compound  symmetry  case  functional  formation energy [eV/atom]
AgPa3N4Se2  No. 160  -  r²SCAN  -1.71
calcium carbide (CaC)  No. 71  -  r²SCAN  -0.08
Cd3InGa2As3S3  No. 25  -  r²SCAN  -0.59
lanthanum indium sulfide (La4InS3)  No. 221  -  r²SCAN  -1.90
calcium hafnium oxide (Ca6HfO8)  No. 225  -  r²SCAN  -3.35
ZnMn2TaON3  No. 8  -  HSE  -0.99
MgMnTeO6  P312  -  r²SCAN+U  -1.88
zinc gallium titanium nitride (ZnGaTiN3)  No. 4  -  r²SCAN  -0.91
Cs2Sn5Si3B16N16F24  P1  -  HSE  -2.09
TiNb3Te3I5  No. 160  -  r²SCAN+rVV10  -0.67
Y8AuP3S4  No. 166  -  r²SCAN  -1.97
strontium iron silicide (SrFe2Si2)  No. 139  -  r²SCAN  -0.25
ZnW2O6  P21/c  -  r²SCAN  -2.09
lithium thallium chromium fluoride (LiTl2CrF6)  No. 166  -  r²SCAN  -2.71
magnesium zinc antimonide (Mg2ZnSb2)  No. 156  -  r²SCAN  -0.34
Be2TeSe  No. 122  -  HSE  -0.69
Ga  No. 166  spin-restricted  HSE  0.06
SrAlGeO3(BO3)  R-3  -  r²SCAN  -2.73
intermetallic RhGa6  No. 68  -  r²SCAN  -0.23
PdPo7O16  C2  -  r²SCAN  -0.98
MnAl3Sb3Se  No. 160  -  HSE  -0.46
Mn2Co4GeSi  No. 123  -  r²SCAN  -0.38
intermetallic VFeRuAl  No. 216  -  r²SCAN  -0.47
magnesium vanadium oxide (MgV2O5)  No. 63  -  r²SCAN+U  -2.63